With r²SCAN+rVV10, we obtain for the band of the symmetric Hf-O stretch of O bonded to two Hf (mixed with the symmetric Hf-O stretch of OH bonded to two Hf; one mode per cell) at the reacting site after the step Hf-O-H* + HfCl4 → Hf-O-HfCl3* + HCl (earlier: HfCl4 binds at O-H and loses Cl as HCl, then H2O replaces the grafted group's Cl with OH, releasing HCl (three times)) on Q³ α-cristobalite SiO2(101) surface (4.9 SiOH nm⁻²) (cell area 1.6 nm²) (remark: such values missed their lab check in r2SCAN+rVV10; the product may have lower forms; less sure, as it couples to atoms that were held) a harmonic wavenumber of 629 cm⁻¹.